Simulation summary

Q: What does HSE06@PBE give for a freestanding sheet of ordered GeTe₀.₅Se₀.₅ (uniaxial Δa/a_0 = -1%, with a the shortest lattice vector)?
A: The valence band maximum below the vacuum level is 4.39 eV.

Q: What does LDA give for AsB₂GaN₂ (Cm) (+1.2% isotropic strain within the (001) plane)?
A: The lattice parameter along the a axis is 9.893 Å, the b-axis lattice constant is 3.055 Å, the unit-cell edge length c is 4.361 Å, the calculated density is 5.392 g/cm^3, the mean NN distance is 1.717 Å and the minimum first-shell coordination distance d_min of N is 1.560 Å.

Q: What does LDA give for B2 cobalt aluminide (under 3 GPa)?
A: The electronic DOS in a window of about ±0.2 eV centered on the Fermi energy is 0.400 states/eV per atom and the mean magnitude of the group velocity on the Fermi surface is 3.024 10⁵ m/s.

Task: estimate the PBEsol result for CoOSeZn (P3m1) (remark: doubtful).
Answer: electronic DOS in a window of about ±0.2 eV centered on the Fermi energy 0.585 states/eV per atom

Q: What does PET-OMat-S (machine-learned potential) give for the Fe-Pt-Pd-Ni compound Fe₂PtPd₃Ni₂ (Amm2)?
A: The volume per atom is 13.6 Å³/atom.

Task: estimate the rev-vdW-DF2 result for WMo3Te8 (Imm2).
Answer: volume per atom 25.4 Å³/atom

Q: What does MACE-MPA-0 (machine-learned potential) give for the Co-Pt-Al compound Co₃Pt₃Al₂ (Fmmm)?
A: The lowest ω_opt(Γ) (< 0 if imaginary) is 15.98 cm⁻¹.

Q: What does CHGNet 0.3.0 (machine-learned potential) give for the Pt-Pd compound Pt₃Pd (Cmmm) (uniaxial [100] strain of -0.5%)?
A: The elastic strain energy is 0.110 meV per atom and the uniaxial stress (tension positive) is -0.442 GPa.

Q: What does PBE give for SrMnCu8Ga4 (I4/mcm)?
A: The formation energy is -0.16 eV per atom.

Q: What does PBE+D3(BJ) give for the tantalum molybdenum sulfide TaMoS₄ (P-6m2)?
A: The lattice parameter along the a axis is 3.227 Å, the unit-cell edge length c is 12.00 Å, the calculated density is 6.218 g/cm^3, the mean NN distance is 2.433 Å, the minimum first-shell coordination distance d_min of Ta is 2.450 Å and the longest Ta–neighbour distance in the first coordination sphere is 2.450 Å.

Task: estimate the PBE result for Sr2PtO2S2 (Imm2) (+1% uniaxial strain along [001], other dimensions held) (remark: doubtful).
Answer: electronic DOS in a window of about ±0.2 eV centered on the Fermi energy 0.121 states/eV per atom

Task: estimate the PBE+U result for GePb2O6 (C222).
Answer: m_e* 0.35 m_0

Q: What does PBE give for the scandium yttrium aluminum oxide ScYAl₂O₆ (P-3m1) (-2% isotropic strain within the (0001) plane)?
A: The lattice strain perpendicular to the (0001) planes is 2.039 %.

Q: What does PBEsol give for ordered ZrGe₀.₅Si₀.₅O₄ (I-4) ((001) plane strained biaxially by -3%, remaining dimensions unchanged)?
A: The mean NN distance is 1.755 Å, the minimum first-shell coordination distance d_min of O is 1.638 Å and the longest O–neighbour distance in the first coordination sphere is 1.739 Å.

Q: What does PBE give for zirconium germanate (ZrGeO₄) (P2₁/m) (remark: doubtful)?
A: The hole effective mass (harmonic mean over directions) is 2.752 m_0.

Task: estimate the vdW-DF-C09 result for MnNbO4 (I-4m2).
Answer: electronic DOS in a window of about ±0.2 eV centered on the Fermi energy 0.212 states/eV per atom, spin polarisation near the Fermi level 68.43 % and largest single-site spin moment (m_max) 3.439 μ_B